GGA-PBEsol gives Sc4Rh7Ge6 in Im-3m a mean density of states in a window of roughly ±0.4 eV centred on E<sub>F</sub> of 0.440 states/eV per atom.

HSE06 predicts that a neutral vacant Ir site in Ti<sub>3</sub>Ir in Immm, no. 71 (cell size N<sub>atoms</sub> = 36) has a mean density of states in a window of roughly ±0.4 eV centred on E<sub>F</sub> of 0.745 states/eV per atom.

vdW-DF2 gives Pt<sub>4</sub>Cu<sub>3</sub> in R3, no. 146 a mean density of states in a window of roughly ±0.4 eV centred on E<sub>F</sub> of 0.768 states/eV per atom.

LDA predicts that a neutral W-on-Al antisite (next to 6 Al and 6 Ti) in Ti3WAl2C2 in P3m1 (32-atom cell) has a mean density of states in a window of roughly ±0.4 eV centred on E<sub>F</sub> of 0.508 states/eV per atom.

r²SCAN predicts that a neutral Cu-on-La antisite (15-fold site) in La3Fe2Cu2Si4 in Immm (33-atom cell) has a mean density of states in a window of roughly ±0.4 eV centred on E<sub>F</sub> of 0.599 states/eV per atom.

mBEEF gives Ta<sub>2</sub>Nb<sub>4</sub>C<sub>3</sub>N<sub>3</sub> in P-3m1, no. 164 a mean density of states in a window of roughly ±0.4 eV centred on E<sub>F</sub> of 0.304 states/eV per atom.

r²SCAN predicts that Ni incorporated on the vanadium sublattice in VNbO<sub>4</sub> in Pbcn, no. 60 (1/8 substitution) has a mean density of states in a window of roughly ±0.4 eV centred on E<sub>F</sub> of 0.189 states/eV per atom, a spin polarization P close to the Fermi level of 98.13 %, a net spin magnetic moment per cell of 15 μ_B and a highest spin moment of any atom of 1.626 μ_B.

HSE06 gives CaHfPd6 in P4/mmm a mean density of states in a window of roughly ±0.4 eV centred on E<sub>F</sub> of 0.271 states/eV per atom.